First-principles data

wurtzite GaN [P63mc], Fe on Ga's site next to interstitial Be, charge +2, spin 5/2, about Cs symmetry, nucleus: N with 1 Fe at 1.95 Å and 3 Ga at 1.95 to 1.96 Å, 1.95 Å from the atom with the most spin, mean of 2 alike; r²SCAN on HSE06 geometries; ¹⁴N nuclear quadrupole coupling constant -0.57 MHz; local spin population from Voronoi analysis 0.204 electrons
beta-Si3N4 [P63/m], Re_{Si} defect, charge 0, spin 1/2, about Cs symmetry, nucleus: N with 2 Si at 1.69 to 1.71 Å and 1 Re at 1.92 Å, 1.92 Å from the atom with the most spin, mean of 2 alike; r²SCAN on HSE06 geometries; ¹⁴N nuclear quadrupole coupling constant -1.40 MHz; local spin population from Voronoi analysis 0.098 electrons
2H-AlN, Y_{Al}–Zr_{Al} pair, charge -1, spin 1, about Cs symmetry, nucleus: N with 2 Al at 1.80 Å, 1 Zr at 2.10 Å and 1 Y at 2.25 Å, 2.1 Å from the atom with the most spin; r²SCAN on HSE06 geometries (remark: sensitive to the k-mesh); ¹⁴N nuclear quadrupole coupling constant 0.70 MHz; local spin population from Voronoi analysis 0.097 electrons
h-BN [P63/mmc], C on B's site next to a vacancy of B, at the measured lattice, charge -1, spin 1/2, about Cs symmetry, nucleus: N with 3 B at 1.44 to 1.50 Å, 2.47 Å from the atom with the most spin; r²SCAN on HSE06 geometries; ¹⁴N nuclear quadrupole coupling constant 0.28 MHz; local spin population from Voronoi analysis 0.023 electrons